Computed values

* IrRh₅Ti₂ (space group Pbam): DFT-r2SCAN real permittivity ε′ at 633 nm 3.4, imaginary relative permittivity (2nk) at 633 nm 45